We ran DFT-r2SCAN on a randomly substituted solid solution of ZrFeSi1−xPx (x = 0.25) (space group Pnma, orthorhombic) and found that its average Zr–Si bond length is 2.73 Å, its average Zr–P bond length is 2.70 Å, its average Fe–Si bond length is 2.45 Å and its average Fe–P bond length is 2.43 Å.
We ran r2SCAN with HSE06 band edges on oxygen incorporated on the phosphorus sublattice in CuPt-ordered InGaP2 (space group R3m, rhombohedral) (3a site at (0, 0, 0.62)) and found that its transition level ε(+/0) measured from the VBM is 1.17 eV, its transition level ε(+/0) measured down from the CBM is 0.32 eV, its transition level ε(0/−) measured from the VBM is 1.21 eV and its transition level ε(0/−) measured down from the CBM is 0.28 eV.
We ran r2SCAN+U on a Mg2Mn(PO4)2(13-1) slab (space group P21/c, monoclinic) (terminated by O over O, O and O, from the bulk band edges) and found that its CBM depth below vacuum is 2.34 eV.
When a ZnMnS2(11-20) slab (space group P3m1, trigonal) (terminated by ZnMnS2 over ZnMnS2) is calculated with DFT-r2SCAN, the filled surface-state position with respect to the VB maximum is 0.17 eV and the directionally averaged tensile surface stress is 0.2 N/m.
When F vacancy in hexagonal RbMgF3 (space group P63/mmc) (site 6h at 0.52 0.04 0.25) is calculated with DFT-HSE06 (remark: further charges may be stable), the transition level ε(+/0) measured from the VBM is 7.27 eV, the transition level ε(+/0) measured down from the CBM is 2.03 eV, the transition level ε(0/−) measured from the VBM is 8.70 eV and the transition level ε(0/−) measured down from the CBM is 0.60 eV.
We ran DFT-r2SCAN on the (110) surface of Dy4MgRh (space group F-43m) (ending in Mg over Rh, 5 Dy and Dy6Mg2Rh2) and found that its workfunction is 3.32 eV.
When F on O's site in SrZnO2 (space group Pnma) (site 4c at 0.26 0.25 0.46, in the growth that favours it most) is calculated with r2SCAN with HSE06 band edges, the formation energy for EF in the middle of the band gap is 0.41 eV.
When interstitial molybdenum in 2H-MoS2 is calculated with r2SCAN+rVV10 with HSE06 band edges (remark: further charges may be stable), the no-phonon line energy for electron trapping by the defect in charge state +2 is 0.82 eV, the Franck–Condon relaxation energy on electron trapping by the +2 charge state is 0.04 eV, the emission peak energy for radiative electron capture in charge state +2 is 0.78 eV and the FWHM at 300 K of the luminescence from electron capture by a centre of charge +2 is 0.11 eV.